Simulation summary

Within SG4, Ba<sub>3</sub>AlSb<sub>2</sub>SO<sub>8</sub> [P-1] (pair in the close arrangement) is found to have a density of states N(E) averaged over approximately E<sub>F</sub> ± 0.4 eV of 0.097 states/eV per atom. Rhodium-site iridium (IrRh) in MgZnRhO<sub>4</sub> [Imma] (1 of 4 replaced) was studied in r2SCAN, where its density of states N(E) averaged over approximately E<sub>F</sub> ± 0.4 eV equals 0.336 states/eV per atom, its spin polarisation of the electronic states near the Fermi level equals -62.16 %, its total magnetic moment per cell equals 3.995 μ_B and its largest atomic spin magnetic moment equals 0.840 μ_B. A neutral Rb vacancy in Rb2PdAgF6 [I4/mmm] (30-atom cell) was studied in LDA, where its density of states N(E) averaged over approximately E<sub>F</sub> ± 0.4 eV equals 0.278 states/eV per atom. A neutral vacant zinc site (VZn) (site 2 of 3) in MgLa<sub>2</sub>Cu<sub>3</sub>Zn<sub>4</sub> [P-4m2] (40-site supercell) was studied in PBEsol, where its density of states N(E) averaged over approximately E<sub>F</sub> ± 0.4 eV equals 0.691 states/eV per atom. Within LDA, a neutral vacant titanium site (VTi) (next to 3 N) in Ti<sub>3</sub>GaCN [P-3m1] (48-site supercell) is found to have a density of states N(E) averaged over approximately E<sub>F</sub> ± 0.4 eV of 0.384 states/eV per atom. Within r2SCAN, CaMg<sub>5</sub>Sc<sub>4</sub> [P4/mmm] is found to have a density of states N(E) averaged over approximately E<sub>F</sub> ± 0.4 eV of 0.953 states/eV per atom. Scandium-site iridium (IrSc) in Sc<sub>2</sub>C [P-3m1] (1 of 18 replaced) was studied in vdW-DF2, where its density of states N(E) averaged over approximately E<sub>F</sub> ± 0.4 eV equals 0.770 states/eV per atom. A neutral Hf interstitial in Hf5Zn [P4/mmm] (24-atom cell) was studied in HSE03, where its density of states N(E) averaged over approximately E<sub>F</sub> ± 0.4 eV equals 0.927 states/eV per atom. Within PBEsol, Ti<sub>5</sub>Ga<sub>11</sub> [P4mm] is found to have a density of states N(E) averaged over approximately E<sub>F</sub> ± 0.4 eV of 0.407 states/eV per atom, a G<sub>H</sub> of 73.89 GPa, a Young's modulus (Voigt–Reuss–Hill average) of 182.4 GPa, a C<sub>11</sub> of 206.3 GPa, a C<sub>12</sub> of 73.05 GPa and a C<sub>13</sub> of 65.57 GPa. Tin-site lead (PbSn) (site 2 of 3) in La<sub>4</sub>GaSn<sub>3</sub> [Pmm2] (1 of 12 replaced) was studied in PBEsol, where its density of states N(E) averaged over approximately E<sub>F</sub> ± 0.4 eV equals 0.863 states/eV per atom. Within r2SCAN, a neutral P vacancy in Al2PAs [C2/m] (32-atom cell) is found to have a density of states N(E) averaged over approximately E<sub>F</sub> ± 0.4 eV of 0.123 states/eV per atom. Within HSE06, Pd<sub>6</sub>CuZn<sub>2</sub> [Fmmm] is found to have a density of states N(E) averaged over approximately E<sub>F</sub> ± 0.4 eV of 0.320 states/eV per atom. A neutral Ru-on-Si antisite (next to 6 Ru and 3 Zr) in ZrRuSi [Cc] (36-atom cell) was studied in r2SCAN (remark: doubtful: the average over energy may be far from the value at the Fermi level itself, and can even change the other way), where its density of states N(E) averaged over approximately E<sub>F</sub> ± 0.4 eV equals 0.402 states/eV per atom. A neutral gallium interstitial (Ga<sub>i</sub>) in Au<sub>3</sub>GaAl<sub>2</sub> [P2<sub>1</sub>/m] (24-site supercell) was studied in HSEsol, where its density of states N(E) averaged over approximately E<sub>F</sub> ± 0.4 eV equals 0.184 states/eV per atom. rock-salt NbC [Fm-3m] was studied in vdW-DF3-opt2, where its density of states N(E) averaged over approximately E<sub>F</sub> ± 0.4 eV equals 0.374 states/eV per atom. Ruthenium-site cobalt (CoRu) in RuAl<sub>6</sub> [Cmcm] (1 of 4 replaced) was studied in LDA, where its density of states N(E) averaged over approximately E<sub>F</sub> ± 0.4 eV equals 0.319 states/eV per atom.